Calculated properties

## Ag2CuSn (space group Pmmm, #47)
DFT-PBEsol results
bulk modulus: 109 GPa

## Ba2Ag6AlGa3 (space group P-6m2, #187)
DFT-r2SCAN results
bulk modulus: 59 GPa

## Ti4Mo3Pt (space group Pmmm, #47)
DFT-PBEsol results
bulk modulus: 197 GPa

## Mg2Sc3AlO8 (space group R-3m)
PET-MAD-S 1.6 (machine-learned potential) results
bulk modulus: 161 GPa

## Mo4SnPN2 (space group P-6m2, #187)
MACE-MPA-0 (machine-learned potential) results
remark: doubtful: it relaxed to a cell whose proportions differ from the given one's by over 8%
bulk modulus: 137 GPa

## Rb3AgI2 (space group Immm, #71)
HSE03 results
bulk modulus: 8 GPa

## LuOH (space group R-3m)
MACE-MPA-0 (machine-learned potential) results
bulk modulus: 113 GPa

## CsKNa2Te2 (space group P4mm, #99)
PET-OMat-S (machine-learned potential) results
bulk modulus: 15 GPa